{"compound": "ilmenite-type SnCdO3", "system": "uniaxially strained by +1.5% along [0001]", "method": "DFT-LDA", "strain energy per atom [meV per atom]": 1.018, "uniaxial normal stress (compression negative) [GPa]": 1.955}
{"compound": "hafnium cobalt palladium silicide (Hf2CoPd2Si4)", "space_group": "Imm2", "method": "DFT (PBE)", "V/N [Å3/atom]": 17.0}
{"compound": "Ca2NH", "space_group": "P-3m1", "method": "DFT (PBEsol)", "computed Eg [eV]": 1.61}
{"compound": "gallium aluminum arsenide (GaAl2As3)", "space_group": "P3m1", "system": "biaxially strained by +2.4% in the (0001) plane, cell otherwise fixed", "method": "HSE06 hybrid DFT", "computed Eg [eV]": 1.47}
{"compound": "titanium molybdenum nitride (Ti4MoN3)", "space_group": "P63/mmc", "method": "PW91", "density of states within about 0.4 eV of the Fermi energy [states/eV per atom]": 0.603}
{"compound": "Au2O3Cl", "space_group": "R-3m", "method": "WC", "ΔHf [eV/atom]": 0.10}
{"compound": "sodium iron oxide (NaFeO2)", "space_group": "C2/m", "method": "r2SCAN meta-GGA", "max. atomic spin moment ms [μB]": 4.053, "lab value": "NaFeO2 (β, Pna21): ordered moment = 4.2 μB (for Fe, 290 K)"}
{"compound": "cubic AlCs3F6", "space_group": "Fm-3m", "system": "+1% strain along the [110] axis, no transverse cell relaxation", "method": "r2SCAN meta-GGA", "remark": "doubtful: differences from other cells or methods may come from unequal k-meshes, smearings or other settings", "static dielectric constant κ": 9.9}
{"compound": "lead zinc oxide (Pb3ZnO4)", "space_group": "Cm", "method": "HSE06@PBE", "computed Eg [eV]": 1.59}
{"compound": "ordered CuGa0.5Al0.5O2", "space_group": "P-3m1", "system": "biaxially strained by +2.4% in the (0001) plane", "method": "SevenNet-l3i5 (machine-learned potential)", "strain energy per atom [meV per atom]": 10.15, "mean biaxial stress (tension positive) [GPa]": 6.046}
{"compound": "ordered In0.25Ga0.75Se", "space_group": "P3m1", "method": "HSE06@PBE", "computed Eg [eV]": 1.30}
{"compound": "lead tin titanium oxide (Pb3Sn2TiO9)", "space_group": "Pm", "method": "SCAN", "electron effective mass m* [m0]": 0.45}
{"compound": "SiSeI2", "space_group": "C2/m", "method": "rev-vdW-DF2", "ΔHf [eV/atom]": -0.14}
{"compound": "ordered Ta0.5Nb0.5P", "space_group": "Imm2", "method": "SevenNet-l3i5+D3(BJ) (machine-learned potential)", "ΔHf [eV/atom]": -1.05}
{"compound": "BaSrTi2O6", "space_group": "R3m", "system": "+1% biaxial strain in the (0001) plane", "method": "rigid-ion Morse (force field)", "remark": "doubtful", "strain energy per atom [meV per atom]": 2.872, "mean biaxial stress (tension positive) [GPa]": 3.619}
{"compound": "WSe3", "space_group": "Pm-3m", "method": "DFT (PBEsol)", "V/N [Å3/atom]": 29.1}